Computed values

Li2TeCl6 (P-31m), sheet, 1 layer by HSE06+BSE => binding energy of the lowest Q = 0 exciton 1.712 eV, lowest bright exciton energy 2.272 eV
Cu1 O3 Si1 (Pmma), palladium-for-copper substitution (Pd(Cu)), 1/6 substitution by r2SCAN+D3(BJ) (remark: not the ground state) => length of lattice vector a 8.611 angstrom, lattice constant b 2.844 angstrom, unit-cell parameter c 4.698 angstrom, avg. dopant–NN distance (4 neighbors) 1.994 angstrom, volumetric strain based on volume per atom 2.209 %
B1 Se4 Y5 (I4/m), neutral antisite selenium on the boron sublattice (Se(B)), 40-atom supercell by r²SCAN => mean outward relaxation of the nearest neighbours around the defect 0.285 angstrom, largest atomic shift in the host crystal 0.303 angstrom
VIr3 (Pm-3m) by LDA => density of states within about 0.4 eV of the Fermi energy 0.692 states/eV per atom
C2 Ge2 Si3 (R3m), arsenic-for-germanium substitution (As(Ge)) (site 1 of 4), 1/12 substitution by HSE06 => density of states within about 0.4 eV of the Fermi energy 0.107 states/eV per atom
ScCoGe (P-62m), (10-10) surface, 5.5 Å film by PBEsol => magnetic moment per atom 0.16 μB/atom
LaNi3GaB (P-31m), neutral La vacancy (next to 6 B, 2 La and 12 Ni), 36-atom cell by r²SCAN => density of states within about 0.4 eV of the Fermi energy 0.462 states/eV per atom
Ge1 Nb8 (Fmmm), neutral niobium vacancy (V(Nb)) (next to 1 Ge and 13 Nb), 36-atom supercell by PBEsol => density of states within about 0.4 eV of the Fermi energy 1.007 states/eV per atom
Mg1 Zr3 (R-3m), (11-20) slab, 12.7 Å slab by optPBE-vdW => density of states within about 0.2 eV of the Fermi energy 1.264 states/eV per atom
Mo1 Nb4 (I4/m), (110) slab, 10.3 Å slab by HISS => WF 3.71 eV
Al12 Fe3 Ru1 (Amm2) by r²SCAN => strong-absorption onset (α = 10 μm⁻¹) 1.067 eV, reflectance at 589 nm 47.34 %, refractive index n (λ = 589 nm) 4.773, imaginary part of the refractive index at 589 nm 1.710, refractive index n (λ = 193 nm) 1.206, imaginary part of the refractive index at 193 nm 2.655
Ba1 Pt1 Ti1 (P4/nmm), gold-for-platinum substitution (Au(Pt)), 1/8 substitution by r²SCAN => ΔE_sub 1.09 eV